First-principles data

1. H-passivated Si(001)-(2×1) with nonrebonded SB step edges, reaction Si3H8(g) + H* → SiH3* + Si2H6(g) (exchange with a surface group; the molecule's Si atom gives one of its own H atoms to the leaving group, and takes the surface's) at a surface Si atom at a step's edge, 4.73 nm² cell: transition-state theory on RPBE//r2SCAN+rVV10 (remark: not checked against measurements) decadic logarithm of the rate per available site in 1/s, from the gas phase over the barrier, at 1 Torr and 400 °C -14.5, decadic logarithm of the rate per available site in 1/s, from the gas phase over the barrier, at 1 Torr and 600 °C -10.8, decadic logarithm of the rate per available site in 1/s, from the gas phase over the barrier, at 1 Torr and 800 °C -8.5, decadic logarithm of the rate per available site in 1/s, from the gas phase over the barrier, at 1 Torr and 1000 °C -6.8
2. amorphous Al₂O₃ film on ZnO(11-20), Al atom (bonded to 4 O at 1.77 to 1.79 Å; 0.8 Å into the amorphous Al2O3 from the interface) in a stack: HSE (remark: one small model of the interface) ground-state intrinsic atomic orbital (IAO) charge on the aluminum atom 1.22 e
3. hydrolytic Si–O bond scission in water for the SiH(OH)₂–OSiH₃ cluster model of hydrogen silsesquioxane (HSQ), 3 further explicit waters, in pure water, associative path: ωB97M-V/C-PCM//B3LYP-D4 (remark: this method missed its lab check) G_rel of the reactant complex (RC) at 25 °C, with the infinitely separated reactants set to zero 11.7 kJ/mol, Gibbs free energy of the intermediate (adduct) relative to the separated reactants at 25 °C 89.7 kJ/mol, product-complex free energy at 25 °C, referenced to the free reactants 28.0 kJ/mol
4. amorphous In-Ga-Zn oxide (In:Ga:Zn = 3:1:1), In atom (neighbours O at 2.13, 2.16, 2.24, 2.26 and 2.28 Å; H at 1.84 Å; nearest metal Ga at 3.01 Å; 1.84 Å from the defect) at an O vacancy holding one H (charge 0; as H on metal; the missing O was bonded to 3 In; nearest metals In at 2.0 Å, In at 2.1 Å, In at 2.1 Å, Ga at 3.5 Å and In at 3.8 Å): HSE06 on r2SCAN geometries (remark: a learned potential made the glass; it may ionize in a larger cell; this form is never the stable one in HSE06) atomic s spin population ρs in the PAW sphere 0.005 electrons, α minus β p-electron population in the atom's PAW sphere 0.007 electrons, net spin of d character in the atom's projector augmented-wave sphere 0.004 electrons
5. clean NiSi(010) slab (Miller indices referred to the Pnma cell with b shortest), C atom (in CH3AlCl; bonded to 3 H and Al) of reacted AlMe2Cl (split into CH3AlCl (on Ni and Si) and CH3 (on Si)), coverage 0.89 per nm²: r2SCAN ΔSCF on r2SCAN+rVV10 geometries (remark: its lab check passed, but had no case like this; the thin slab distorts; the surface is metastable, as it has a lower form; other products may be lower) EB(C 1s) (EF = 0, calibrated to one experimental line) 283.36 eV
6. low-density amorphous InGaZnO₄ (5.24 g/cm³), O atom (bonded to 1 In, 1 Ga and 2 Zn; 3.40 Å from the defect) at interstitial H (charge -1; as a hydroxyl; nearest metals Zn at 2.5 Å, In at 2.7 Å, Zn at 2.7 Å, Ga at 3.0 Å and Zn at 3.2 Å): r²SCAN (remark: such values missed their lab check; a learned potential made the glass; metals trap two of the electrons, and in HSE06 such forms are almost never as stable as charge +1; includes a lasting rearrangement of the glass) ¹⁷O C_Q 2.10 MHz, asymmetry ηQ of the quadrupole coupling tensor 0.63
7. SiH2(NHtBu)2 adsorbed on bare rutile SnO2(110), coverage 0.58 per nm², intact: HSE06-D3//r2SCAN+rVV10 (remark: not checked against measurements; depends on the slab's thickness; at best metastable, as a reacted form is lower in r2SCAN+rVV10) E_ads (negative for stable adsorption) -2.71 eV
8. interstitial O₂ molecule in a-GaZnO with Ga:Zn = 1:2, at a site beside a void where it rests at charge 0 as a triplet O2 molecule, with O bonded to no metal, and O bonded to no metal, Fermi level at the conduction band minimum, against O2 gas: HSE (remark: a learned potential made the glass; not checked against measurements, and a related check on crystals missed; without dispersion; one site in one model) formation energy in charge state 0 0.20 eV, formation energy in charge state -1 -0.43 eV
9. Janus MoSSe homobilayer with atomic sequence Se-Mo-S-S-Mo-Se and stacking sequence AbA BcB from bottom to top, sites lettered from the bottom, anions in capitals, doped by two symmetric gates, carriers at 300 K, atoms held fixed, steps are vacuum above minus below, each extrapolated to the plane midway between the outermost atoms: rev-vdW-DF2 (remark: the same calculation in r2SCAN+rVV10 missed its lab check) electrostatic potential jump at a sheet hole density of 3×10¹³ cm⁻² -63.6 mV, electrostatic potential jump at a sheet hole density of 1×10¹³ cm⁻² -71.4 mV, electrostatic potential jump at a sheet hole density of 0.3×10¹³ cm⁻² -74.3 mV, step in electrostatic potential with no mobile charge carriers -75.6 mV, potential step at an n-type carrier density of 0.3×10¹³ cm⁻² -67.6 mV, potential step at an n-type carrier density of 1×10¹³ cm⁻² -52.9 mV
10. Al₂O₃(0001) (α phase, bare surface), reaction AlCl3(PMe3)* + 3 H* (on O) → Al vacancy holding 3 H + AlCl3(PMe3)(g) at a top Al atom (originally bonded to 3 O), 1.37 nm² cell: rev-vdW-DF2//r2SCAN+rVV10 (remark: not checked against measurements; a state may be metastable) etch product desorption energy 2.63 eV
11. TaP (I41md), free-standing 1.71 nm thick (001) film, 12 atomic layers, unlike faces with the top one Ta-terminated: PBEsol on rescaled r2SCAN geometries (remark: functionals differ widely on its moments) max. site magnetic moment 0.00 Bohr magnetons
12. amorphous In-Ga oxide (In:Ga = 2:1), O atom (bonded to 3 In and 1 Ga; 3.61 Å from the defect) at an O vacancy (charge +2; the missing O was bonded to 2 In and 1 Ga; nearest metals Ga at 1.8 Å, In at 2.5 Å, In at 2.6 Å, In at 2.9 Å and In at 3.4 Å): LAK on r2SCAN geometries (remark: such values missed their lab check; a learned potential made the glass; includes a lasting rearrangement of the glass) ¹⁷O C_Q -2.62 MHz
13. aqueous cleavage of the Si-Si bond of Si(OH)-Si across the dimer of a nine-atom cage cut from Si(100) and capped with H (a cluster model of silicon) by F⁻, 3 further explicit waters, etchant at 1 mol/L, associative path: PBE0-D3(BJ)/SMD//B3LYP-D4 (remark: this method missed its lab check) G_rel of the reactant complex (RC) at 25 °C, with the infinitely separated reactants set to zero 17.1 kJ/mol, G_rel of the 1st TS (forming Si–F bond, 25 °C, zero at separated reactants) 76.8 kJ/mol, Gibbs free energy at 25 °C of adduct intermediate Int1 referenced to the infinitely separated reactants 32.8 kJ/mol, Gibbs free energy of TS2 (Si–Si bond cleavage) relative to the separated reactants at 25 °C 42.4 kJ/mol, ΔG(IM2) relative to isolated reactants (bond cleaved, new group on central atom, T = 25 °C) 31.1 kJ/mol, relative Gibbs energy of the third transition state (hydrogen transfer, 25 °C, separated reactants = 0) 38.3 kJ/mol
14. reaction Hacac* → acac* + H* on Al-terminated θ-CuAl2(001), Hacac: acetylacetone (enol), acac: acetylacetonate: optB88-vdW//rev-vdW-DF2 (remark: the same calculation in rev-vdW-DF2 missed its lab check) forward activation barrier from the adsorbed reactant 0.26 eV, apparent activation energy relative to the gas-phase reactant -1.91 eV
15. Σ13 (320)[001] symmetric tilt grain boundary in rock-salt ZrN: GGA-PBEsol (remark: not checked against measurements) W_sep (work of separation) 2.47 J m-2
16. the gas-phase reaction Hf(NiPr2)(OMe)3 → Hf(OMe)3 + NiPr2: a collision-limit estimate on r2SCAN-D4//PBE0-D3(BJ) (remark: not checked against measurements) log10 of the upper limit to the high-pressure-limit rate constant (s⁻¹) at 200 °C -16.5, log10 of the upper limit to the high-pressure-limit rate constant (s⁻¹) at 300 °C -9.8, log10 of the upper limit to the high-pressure-limit rate constant (s⁻¹) at 400 °C -5.0
17. C (Fd-3m), B on C's site next to interstitial H, charge 0, C1 but nearly Cs symmetry, local vibrational mode: the 3rd highest of 3: r²SCAN fractional contribution of the defect's boron atom to the kinetic energy of the mode 0.36, higher of the kinetic energy distribution (KED) fractions for the 2 carbon atoms 1.53 Å from the defect's boron 0.22, fraction of the mode's kinetic energy on a C atom 1.53 Å from the defect's B atom (smaller fraction of 2 such atoms) 0.22, tilt of the defect B atom's oscillation direction away from ⟨110⟩ 0 deg
18. homogeneous gas-phase silylation step MoCl₅ + SiHCl₃ → Mo(SiCl₃)Cl₄ + HCl: ωB97X-D3(BJ) Mo-Si distance (new bond, first product) 2.50 angstrom, Mo–Si Mayer bond order in the first product (new bond) 0.90, Hirshfeld charge of Mo in the first product 0.51 e, new H–Cl bond length in the second product 1.28 angstrom, H–Cl Mayer bond order in the second product (new bond) 0.99
19. amorphous indium gallium zinc oxide with an atomic ratio of In:Ga:Zn = 1:3:2, Zn atom (bonded to 4 O; to 5 O without the defect; 2.31 Å from the defect) at an O vacancy holding one H (charge +1; as H on metal; the missing O was bonded to 1 In, 1 Ga and 2 Zn; nearest metals Ga at 1.7 Å, Zn at 2.1 Å, Zn at 2.3 Å, In at 2.8 Å and Ga at 3.5 Å): r²SCAN (remark: such values missed their lab check; a learned potential made the glass) ⁶⁷Zn quadrupolar coupling constant C_Q 27.1 MHz, asymmetry ηQ of the quadrupole coupling tensor 0.65
20. gas-phase dissociative ionization e⁻ + SnMe3(NEt2) → SnMe3⁺ + NEt2 + 2 e⁻: PBE0-D3(BJ)//ωB97X-D3(BJ) (remark: not checked against measurements) 0 K thermochemical threshold energy 8.83 eV
21. gallium(III) arsenide, vanadium incorporated on the gallium sublattice, neutral, 2 unpaired electrons: r²SCAN diagonal element of the isotropic on-site force-constant matrix of V 11.8 eV/Å²
22. reaction of adsorbed WCl₅ with adsorbed BH₂ to form adsorbed WCl₄ and BH₂Cl on W(110): r2SCAN+rVV10//rev-vdW-DF2 (remark: this method puts whole depositions too far uphill) reaction energy with each species adsorbed separately 0.03 eV
23. divanadium nitride (P-31m), Ru impurity, rich limits set by the pure elements or spontaneous vacancies, ignoring other compounds: r²SCAN (remark: this method missed its lab check; this route is in doubt) equilibrium Ea for V-vacancy-assisted diffusion from the ground-state site, V-rich 4.96 eV, equilibrium Ea for V-vacancy-assisted diffusion from the ground-state site, N-rich 3.32 eV
24. a-HfO₂ slab with 6.7 surface OH per nm², WCl5 adsorbed, 1.19 nm² cell: transition-state theory on r2SCAN+rVV10 (remark: not checked against measurements; includes a rearrangement of the surface; one patch of a glass that a learned potential made) Arrhenius activation energy for molecular desorption (250 °C) 2.95 eV, lg(A/s⁻¹) for desorption of the undissociated molecule, T = 250 °C 18.1, log10(k_des/s⁻¹) for molecular desorption at 150 °C -17.0, log10(k_des/s⁻¹) for molecular desorption at 250 °C -10.3, log10(k_des/s⁻¹) for molecular desorption at 350 °C -5.7, log10(k_des/s⁻¹) for molecular desorption at 450 °C -2.5
25. Zn(C₂H₅)₂ + CH₃OH → Zn(C₂H₅)(CH₃O) + C₂H₆ (gas-phase protonolysis): ωB97M-V//ωB97X-D3(BJ) Eckart tunneling correction factor for the highest transition state at 100 °C 4.1, Eckart tunneling correction factor for the highest transition state at 200 °C 2.3, Eckart tunneling correction factor for the highest transition state at 300 °C 1.7, Eckart tunneling correction factor for the highest transition state at 400 °C 1.5
26. sinoite (disilicon dinitride oxide), copper incorporated on the silicon sublattice (Cu_Si), charge 0, spin 3/2, about C1 symmetry, nucleus: N with 2 Si at 1.75 to 1.77 Å and 1 Cu at 1.89 Å, 1.89 Å from the atom with the most spin: r2SCAN on HSE06 geometries ¹⁴N quadrupole coupling constant e²qQ/h 1.83 MHz, Voronoi spin population of the atom 0.719 electrons
27. gaseous Cr(hfac)3, from the crystal with space group P21/c, 4 formula units per primitive cell: rev-vdW-DF2 dipole moment μ 0.02 D, average chromium–oxygen bond length 1.949 angstrom
28. amorphous indium gallium zinc oxide (In:Ga:Zn = 3:1:2 in atomic ratio) with interstitial hydrogen, 168-atom sample no. 5, Fermi level at the conduction band minimum, against ½H2: HISS (remark: a learned potential made the glass; the activation energy is too high, to judge by measurements) E_f + Em (lowest formation energy, long-range migration barrier), q = +1 0.49 eV
29. a-Ta₂O₅ slab with 4.7 surface OH per nm², full inhibitor layer of ethanol (bound by EtOH + OH* → C2H5O* + H2O), 1.27 nm² cell, 4.7 molecules per nm²: r2SCAN+rVV10 (remark: this method missed its lab check on layers' densities and losses; one patch of a glass that a learned potential made; the slab has a lower form) mean ΔEr per molecule -0.23 eV, reaction energy of putting back the most weakly held molecule 0.09 eV
30. interstitial C at the hcp Ru (12 -10 -2 3)/(-4 -6 10 13) asymmetric 53° boundary, site ranked 50 of 123 from the most stable by a learned potential, 0.77 solute atoms per nm²: r²SCAN (remark: not checked against measurements) binding energy relative to the solute's most stable bulk Ru site, negative when bound -0.48 eV
31. anatase TiO₂ supercell of 8 formula units with 1 Ti replaced by Er and 1 H added interstitially, lowest arrangement found, stress-free, space group Cm: r2SCAN+rVV10 (remark: not checked against measurements) ECoN(Er) 5.8, max. Er displacement from ideal site 0.05 angstrom, max. O displacement from ideal site 0.75 angstrom, average H–ligand bond length 0.972 angstrom, d_min of H bonds 0.972 angstrom, ECoN(H) 1
32. reaction Mo(C6H6)(CO)3* + O* → Mo(cyclo[CCHCHCHCHCH])(CO)3* + OH* on Mo(110): r2SCAN+rVV10//rev-vdW-DF2 (remark: this method puts whole depositions too far uphill) reaction energy with each species adsorbed separately 0.91 eV